First-principles data

Q: What does r2SCAN+rVV10 give for Nb1 Te4 (#130)?
A: The magnetic moment is 0.00 μB/atom.

Task: estimate the r2SCAN+rVV10 result for zircon-type TmPO4 (remark: 4f moments left out).
Answer: magnetic moment 0.00 μB/atom

Q: What does DFT (PBEsol) give for Ga (Fm-3m)?
A: The magnetic moment is 0.00 μB/atom.

Task: estimate the r2SCANh result for K2 O22 Sr1 Ti10 (#8).
Answer: magnetic moment 0.00 μB/atom

Q: What does r2SCAN+rVV10 give for Ca2 O17 P6 (#4)?
A: The magnetic moment is 0.00 μB/atom.

Q: What does DFT (r2SCAN) give for Al1 Ca2 Fe1 O3 P1 (#129)?
A: The magnetic moment is 0.00 μB/atom.

Q: What does DFT (r2SCAN) give for ZnSeO3·H2O (P21/c)?
A: The magnetic moment is 0.00 μB/atom.

Q: What does r2SCAN+U give for SrZnCo(PO4)2 (P-1)?
A: The magnetic moment is 0.00 μB/atom.

Task: estimate the r2SCAN+rVV10 result for karrooite (MgTi2O5).
Answer: magnetic moment 0.00 μB/atom

Task: estimate the r2SCAN+rVV10 result for Ba1 Hf1 O6 Sn1 Sr1 (#216).
Answer: magnetic moment 0.00 μB/atom

Task: estimate the r2SCAN+rVV10 result for Be1 Cd4 Te5 (#82).
Answer: magnetic moment 0.00 μB/atom

Task: estimate the DFT (r2SCAN) result for Co1 Cu1 Mg2 N2 (#47).
Answer: magnetic moment 0.00 μB/atom

Task: estimate the HSE06+D3 result for Se1 Si2 (#63).
Answer: magnetic moment 0.00 μB/atom

Q: What does DFT (r2SCAN) give for Gd6 O12 W1 (#148)?
A: The magnetic moment is 0.00 μB/atom.

Task: estimate the DFT (r2SCAN) result for Cl1 La1 Te1 (#129).
Answer: magnetic moment 0.00 μB/atom

Q: What does DFT (r2SCAN) give for Pd2 Tc1 Zr3 (#123) (remark: the magnetic order is undecided)?
A: The magnetic moment is 0.00 μB/atom.

Q: What does r2SCAN+rVV10 give for Cl6 Cs2 Re1 (#225)?
A: The magnetic moment is 0.00 μB/atom.

Task: estimate the DFT (r2SCAN) result for Sr2CaWO6 (I4/m).
Answer: magnetic moment 0.00 μB/atom

Q: What does DFT (r2SCAN) give for Fe1 Mg1 P1 (#129)?
A: The magnetic moment is 0.00 μB/atom.

Q: What does DFT (r2SCAN) give for As1 Cu1 Tl1 (#129)?
A: The magnetic moment is 0.00 μB/atom.

Task: estimate the r2SCAN+rVV10 result for Ca3 Mg1 Se4 (#221).
Answer: magnetic moment 0.00 μB/atom

Q: What does r2SCAN+rVV10 give for rock-salt SnTe (Fm-3m)?
A: The magnetic moment is 0.00 μB/atom.

Task: estimate the DFT (r2SCAN) result for Ga1 Ho4 S3 (#221) (remark: 4f moments left out).
Answer: magnetic moment 0.00 μB/atom

Task: estimate the DFT (r2SCAN) result for As2 O6 Sr1 (#162).
Answer: magnetic moment 0.00 μB/atom

Q: What does r2SCAN+U give for O6 Sr1 V2 (#62)?
A: The magnetic moment is 0.00 μB/atom.

Task: estimate the hybrid DFT (HSE06) result for perovskite NaSbO3.
Answer: magnetic moment 0.00 μB/atom

Q: What does DFT (r2SCAN) give for Co5 Ni4 (#139)?
A: The magnetic moment is 1.31 μB/atom.

Task: estimate the optB88-vdW result for PbS2 (P63mc).
Answer: magnetic moment 0.00 μB/atom

Task: estimate the DFT (LDA) result for Ti6IrGa (Pm-3).
Answer: magnetic moment 0.00 μB/atom

Q: What does DFT (PBEsol) give for Mn3 N1 Zn1 (#221) (remark: the magnetic order is undecided)?
A: The magnetic moment is 0.17 μB/atom.

Task: estimate the revTPSS result for L10 MnPt.
Answer: magnetic moment 0.00 μB/atom

Q: What does hybrid DFT (HSE06) give for Ge1 Si1 Te3 (#162)?
A: The magnetic moment is 0.00 μB/atom.